Calculated properties

the gas-phase reaction TiCl(NH2)3 → TiCl(NH2)2 + NH2 by a collision-limit estimate on CCSD(T)//PBE0-D3(BJ) (remark: not checked against measurements) -> log₁₀ of the upper-bound high-pressure-limit rate coefficient in s⁻¹ at 200 °C -20.6, log₁₀ of the upper-bound high-pressure-limit rate coefficient in s⁻¹ at 300 °C -13.8, log₁₀ of the upper-bound high-pressure-limit rate coefficient in s⁻¹ at 400 °C -9.0
antipolar Pbca phase of ZrO2 with Gd and Nb substituted on 12.5% and 12.5% of the cation sites, respectively, relaxed lattice parameters and positions (zero stress), one Zr24Gd4Nb4O64 SQS, no configurational averaging by DFT-LDA (remark: not checked against measurements) -> relative energy with respect to the ferroelectric Pca2_1 phase -9.9 meV per formula unit
amorphous In-Ga-Zn-O (In:Ga:Zn = 3:1:1), In atom (neighbours O at 2.08, 2.20, 2.22, 2.25 and 2.46 Å; H at 1.79 Å; nearest metal Zn at 2.87 Å; 1.79 Å from the defect) at interstitial H (charge -1; as H on metal; nearest metals In at 1.8 Å, Zn at 1.9 Å, Ga at 2.7 Å, In at 2.9 Å and In at 3.3 Å) by LAK ΔSCF on r2SCAN geometries (remark: not checked against measurements; a learned potential made the glass; usually not the lowest form at this charge; without the cell's charged background, about 0.2 eV higher per unit of positive charge) -> In 3d core-level binding energy shift relative to the In average in the defect-free film -0.35 eV
suspended 5-cation-layer-thick membrane cut parallel to the (011) plane of polar orthorhombic HfO2 (Pmn2_1), Miller indices referred to a 3.4 × 5.1 × 3.8 Å cell, under +1.5% biaxial strain, clean surfaces by r2SCAN+rVV10 (remark: not checked against measurements) -> CN_eff (cation layer 1 from the polarization's positive face) 5.8, CN_eff (cation layer 2 from the polarization's positive face) 6.7, CN_eff (cation layer 3 from the polarization's positive face) 6.7, CN_eff (cation layer 4 from the polarization's positive face) 6.7, CN_eff (cation layer 5 from the polarization's positive face) 5.8